Calculated properties

Si(100)-(2×1), with one H on each dimer atom, reaction Si-H* + MoO2Cl2 → Si-Cl* + MoHO2Cl at a full inhibitor layer of butylphosphonic acid (bound by BuPO3H2 + H* → PC4H10O3* + H2; 5.1 per nm²), 1.18 nm² cell; r2SCAN+rVV10 (remark: not checked against measurements); reaction energy including product desorption, relative to the separated reactants: 1.34 eV
beta-Ga2O3 in C2/m, Mg on Ga's site, charge 0, spin 1/2, on the Ga site with 6 O at a mean 2.00 Å, about C1 symmetry, nucleus: Mg with 6 O at 1.98 to 2.15 Å, part of the defect, 2.15 Å from the atom with the most spin; r2SCAN on HSE06 geometries; C<sub>Q</sub>(²⁵Mg): 6.22 MHz; N↑ − N↓ in the atom's Voronoi cell: -0.005 electrons
H_i defect in amorphous Ga-Zn oxide, cation ratio Ga:Zn = 5:1, charge -1 (hydroxyl), O–Ga bond lengths 1.89 and 1.89 Å, H to next O 1.61 Å; r²SCAN (remark: a learned potential made the glass; this method's wavenumbers just missed their lab check); O-H stretching vibration wavenumber without anharmonic correction: 2963 cm^-1; O–H bond distance: 1.001 angstrom; Bader net charge on hydrogen: 0.63 e
SiCl<sub>2</sub>(CH<sub>3</sub>)<sub>2</sub>/Ir(111) adsorption system; detailed balance with unit sticking on optB88-vdW//rev-vdW-DF2 (remark: the same calculation in rev-vdW-DF2 missed its lab check on binding energies); log10 of the rate constant for desorption in s⁻¹ at 200 °C: 9.7; log10 of the rate constant for desorption in s⁻¹ at 300 °C: 10.8; log10 of the rate constant for desorption in s⁻¹ at 400 °C: 11.5
alpha-quartz SiO2 in P3221, interstitial Ir, charge -1, atom: Si with 4 O at 1.66 to 1.77 Å and 1 Ir at 2.28 Å, 2.3 Å from the defect; PBEsol ΔSCF on r2SCAN geometries (remark: such values missed their lab check; the frozen core may make Si's shifts 10 to 20% too large); Si 2p core-level shift relative to the perfect crystal: -2.17 eV
Mg-substituted polar orthorhombic ZrO<sub>2</sub> with Mg on 3.12% of cation sites and 1.56% of the O sites vacant to compensate it, (001) thin film under -3% biaxial strain, one quasirandom Zr<sub>31</sub>MgO<sub>63</sub> supercell; r2SCAN+rVV10; average Z*<sub>Born</sub>(Mg): 2.27 e; average Z*<sub>Born</sub>(Zr): 5.35 e; average Z*<sub>Born</sub>(O): -2.67 e
SiCl<sub>3</sub>CH<sub>2</sub>CHCH<sub>2</sub> on Co/Si-terminated CoSi(100); optB88-vdW//rev-vdW-DF2 (remark: the same calculation in rev-vdW-DF2 missed its lab check; an adsorbed state has a lower form, perhaps behind a barrier); E<sub>ads</sub> (negative if bound): -1.63 eV; formation energy (gas-phase reference states: CH<sub>4</sub>, SiH<sub>4</sub>, HCl, H<sub>2</sub>): -1.32 eV
the gas-phase dissociation InCl(NMe2)2 → In(NMe2)2 + Cl; r2SCAN-D4//ωB97X-D3(BJ) (remark: not checked against measurements); dissociation energy at 0 K: 3.82 eV
amorphous In-Ga-Zn oxide (In:Ga:Zn = 4:1:1), O atom (neighbours Zn at 2.05 Å (which has 4 O), Ga at 2.05 Å (5 O), In at 2.17 Å (5 O), In at 2.23 Å (5 O)), defect-free, quenched sample 4, 1 eV broadening, energy scale calibrated to ZnO's measured peak; LAK with a full core hole on r2SCAN geometries (remark: such values missed their lab check; a learned potential made the glass); oxygen K-edge photoabsorption onset (defined by σ reaching 0.25 Mb): 531.46 eV; absorption-weighted mean photon energy ⟨E⟩ at the O K edge from 528 to 548 eV: 538.25 eV; X-ray absorption peak energy E<sub>p</sub> (O K edge, 1st of 3 peaks): 534.1 eV; position of the 2nd of 3 oxygen K-edge absorption peaks: 538.0 eV; O K-edge XANES peak position (peak 3 of 3): 542.3 eV
BaRu3Sn6 in Cmcm, r2SCAN structure, axes c < a < b; PBEsol + Boltzmann transport with a constant mean free path (remark: not checked against measurements); orbital contribution to the transverse MR ratio (3-axis avg., B·λ = 100 T·nm): 3.7 %; orbital contribution to the transverse MR ratio (3-axis avg., B·λ = 1000 T·nm): 110 %; orbital Δρ/ρ (B ∥ I, three-axis average, Bℓ = 100 T nm): 1.2 %; orbital Δρ/ρ (B ∥ I, three-axis average, Bℓ = 1000 T nm): 18 %
monocation [Cu(OH)(H2O)5]⁺ in water solution, octahedral, S = 1/2; B3LYP-D4/C-PCM with no outer waters; highest harmonic frequency: 3840 cm^-1
free-standing (101)-cut membrane of rutile-structured GeO<sub>2</sub> (P42/mnm) comprising 7 cationic layers, clean slab; r2SCAN+rVV10 (remark: not checked against measurements); mean cation–anion bond length in cation layer 1 (numbered from the surface, average of the two faces): 1.808 angstrom; mean cation–anion bond length in cation layer 2 (numbered from the surface, average of the two faces): 1.884 angstrom; mean cation–anion bond length in cation layer 3 (numbered from the surface, average of the two faces): 1.888 angstrom; mean cation–anion bond length in cation layer 4 (numbered from the surface, average of the two faces): 1.887 angstrom